Calculated properties

Formula	System	Functional	Remark	log10 of the rate constant for non-dissociative desorption in s⁻¹ at 150 °C
bare copper(111)	(cyclopentadienyl)tris(dimethylamido)hafnium adsorbed on a full inhibitor layer of benzotriazole (bound by benzotriazole → C6H4N3* + ½ H2; 4.7 per nm²), 1.48 nm² of surface per supercell	transition-state theory on r2SCAN+rVV10	not checked against measurements; with estimated vibrations	12.7